* amorphous InGaZnO4, O atom (neighbours Ga at 1.97 Å (which has 4 O), Zn at 2.03 Å (5 O), In at 2.09 Å (5 O), In at 2.33 Å (4 O); 2.39 Å from the defect) at an O vacancy (charge 0; the missing O was bonded to 1 In, 2 Ga and 1 Zn; nearest metals In at 1.6 Å, Zn at 2.0 Å, Ga at 2.3 Å, Ga at 2.5 Å and Ga at 2.8 Å): HSE06 ΔSCF on r2SCAN geometries (remark: not checked against measurements; a learned potential made the glass) O 1s core-level binding energy shift relative to the O average in the defect-free film -0.19 eV